First-principles data

Y2Cr2O7 (C2/m)
functional: HSE
calculated smallest valence-to-conduction band separation at the same k-point: 3.57 eV